Calculated properties

* amorphous InGaZnO_x (In/Ga/Zn molar ratio 2/1/1), In atom (bonded to 4 O; 3.77 Å from the defect) at an O vacancy (charge 0; the missing O was bonded to 2 In, 1 Ga and 1 Zn; nearest metals Zn at 1.4 Å, In at 2.3 Å, In at 2.4 Å, Ga at 2.4 Å and Zn at 3.5 Å): DFT-r2SCAN (remark: such values missed their lab check, which had only other elements; a learned potential made the glass; it may ionize in a larger cell) quadrupole coupling C_Q of ¹¹⁵In -220 MHz, field-gradient asymmetry η 0.68
* amorphous InGaZnO_x (In/Ga/Zn molar ratio 5/1/3), In atom (bonded to 6 O at 2.10 to 2.44 Å), pristine structure from quench run 2: HSE06 on r2SCAN geometries (remark: such values missed their lab check, which had only other elements; a learned potential made the glass) quadrupole coupling C_Q of ¹¹⁵In 116 MHz
* melt-quenched amorphous InGaZnO4 (quench rate 270 K/ps), In atom (bonded to 5 O; 2.86 Å from the defect) at an O vacancy holding two H (charge +2; as one H on metal and a hydroxyl; the missing O was bonded to 2 Ga and 1 Zn; nearest metals Ga at 1.8 Å, Zn at 1.9 Å, Ga at 2.4 Å, In at 2.8 Å and Zn at 3.6 Å): LAK on r2SCAN geometries (remark: such values missed their lab check, which had only other elements; a learned potential made the glass; includes a lasting rearrangement of the glass) quadrupole coupling C_Q of ¹¹⁵In 216 MHz
* amorphous In-Ga-Zn oxide (In:Ga:Zn = 4:1:1), In atom (bonded to 6 O; 2.60 Å from the defect) at an O vacancy holding one H (charge +1; as H on metal; the missing O was bonded to 4 In; nearest metals In at 2.0 Å, In at 2.3 Å, In at 2.6 Å, In at 2.6 Å and In at 3.5 Å): LAK on r2SCAN geometries (remark: such values missed their lab check, which had only other elements; a learned potential made the glass) quadrupole coupling C_Q of ¹¹⁵In 279 MHz
* amorphous InGaZnO_x (In/Ga/Zn molar ratio 3/1/2), In atom (bonded to 5 O at 2.03 to 2.30 Å), pristine structure from quench run 5: DFT-r2SCAN (remark: such values missed their lab check, which had only other elements; a learned potential made the glass) quadrupole coupling C_Q of ¹¹⁵In 143 MHz, field-gradient asymmetry η 0.77
* glassy In2O3, In atom (bonded to 5 O; 3.44 Å from the defect) at interstitial H (charge -1; as H on metal; nearest metals In at 1.8 Å, In at 1.9 Å, In at 3.2 Å, In at 3.3 Å and In at 3.4 Å): HSE06 on r2SCAN geometries (remark: such values missed their lab check, which had only other elements; a learned potential made the glass; usually not the lowest form at this charge; includes a lasting rearrangement of the glass) quadrupole coupling C_Q of ¹¹⁵In -230 MHz
* amorphous InGaZnO_x (In/Ga/Zn molar ratio 4/2/3), In atom (bonded to 5 O at 2.06 to 2.19 Å), pristine structure from quench run 6: HSE06 on r2SCAN geometries (remark: such values missed their lab check, which had only other elements; a learned potential made the glass) quadrupole coupling C_Q of ¹¹⁵In 177 MHz
* amorphous oxide of In and Ga in the atomic ratio 3:1, In atom (neighbours O at 2.17, 2.19, 2.22, 2.23, 2.23, 2.41 and 2.44 Å; nearest metal In at 3.26 Å; 2.81 Å from the defect) at interstitial H (charge +1; as a hydroxyl; nearest metals In at 2.7 Å, In at 2.8 Å, In at 2.8 Å, Ga at 3.0 Å and In at 3.2 Å): DFT-r2SCAN (remark: such values missed their lab check, which had only other elements; a learned potential made the glass; includes a lasting rearrangement of the glass; the sign means little, as η is near 1) quadrupole coupling C_Q of ¹¹⁵In -112 MHz, field-gradient asymmetry η 0.89